r²SCAN gives the (31-2) surface of Y3Ti2N4 [C2/m] a γ_surf of 1.2 J/m².
at 0 K, r2SCAN predicts that MgZn₂Te₃ [Cc, no. 9] has a max. clamped EO coefficient r_ij of 3.86 pm/V, a maximum clamped EO figure of merit n³r/ε_r (ε_r in the field direction) of 7.20 pm/V and a clamped n³r along the optimal direction of 67.8 pm/V.
r²SCAN predicts that Fe₄Zn₉ [I4̄3m, no. 217] has a maximum local magnetic moment of 2.94 μ_B, a volume magnetization μ_0M of 0.69 T, a magnitude of the spin polarisation of the Fermi-level density of states of 9 % and an energy gain of the FM state over the most stable alternative spin configuration of 7 meV per magnetic atom.
r²SCAN predicts that FeIr₂ [Cmmm, no. 65] has an E_f of -0.1 eV atom⁻¹.
HSE predicts that Cs3Sn2I7 [I4/mmm] has a calculated electronic band gap of 1.1 eV.
r2SCAN+U predicts that Ba₂Cu(AsO₄)₂ [C2/m, no. 12] has a magnetic moment of 0.0 μB per atom.
r²SCAN gives GaAl₂N₃ [Cmc2₁, no. 36] (temperature: 300) a c-axis lattice thermal conductivity at 300 K from the Boltzmann transport equation with r2SCAN of 117.04 W/m·K.
derived from AMSET without the carriers' screening of phonons (r2SCAN's bands fitted to HSE06's, with spin-orbit coupling), and from the phonons' Boltzmann equation (r2SCAN) gives Mg2ZnBN3 [P63/mmc] a dimensionless figure of merit at 900 K, optimised over electron concentration, with the phonon thermal conductivity scaled from 300 K of 0.0338.
r2SCAN+rVV10 predicts that La4Pd3Te [P63/mmc] has a calculated electronic band gap of 0.0 eV.
r²SCAN gives cubic perovskite SrNbO₃ a polarization contrast in reflectance at 633 nm of 0 points, a mean imaginary relative permittivity ε″ due to interband transitions in the 800–2500 nm range of 0.2, an average C_abs/V of a small sphere in water (λ = 700–1350 nm) of 50.4 μm² per μm³ and an average C_abs/V of a small sphere in water (λ = 400–700 nm) of 15.4 μm² per μm³.
r2SCANh gives CaGeO3 [I41/a] a calculated electronic band gap of 4.4 eV.
PBEsol, with the gap widened to HSE06's gives Al₅As₃Se₃ [Cm, no. 8] (carriers: both) an optical dielectric constant ε_∞ with the gap opened to match HSE06 of 6.7 and a static dielectric constant with the band gap corrected to the HSE06 value of 9.4.
r²SCAN predicts that SrSmAl₄ [F4̄3m, no. 216] has a coherence length ξ of the defect-free superconductor calculated with the r2SCAN functional of 2490 nm, an intrinsic London penetration depth calculated with r²SCAN of 58 nm, a twice the first moment of the Eliashberg function α²F(ω) in r2SCAN of 179 meV² and an ω_log (r2SCAN) of 17.9 meV.
HSE gives Hf₃Ni₃Sb₄ [I4̄3d, no. 220] a BTE-calculated κ_latt in the direction of easiest heat flow at 300 K (DFT-HSE06) of 3.13 W/m·K.
r²SCAN predicts that the (202̄1) facet of Sc₂BiSe [P6₃/mmc, no. 194] has a γ_surf of 0.7 J/m².
Boltzmann equation in r2SCAN predicts that Mg₂Sc₃CrS₈ [R3̄m, no. 166] has a ratio of coherence conductivity κ_c to total lattice thermal conductivity κ_L at 300 K (BTE with the r2SCAN functional) of 2.79 % and an average frequency-normalised phonon linewidth at 300 K (Boltzmann transport, r2SCAN) of 0.99 %.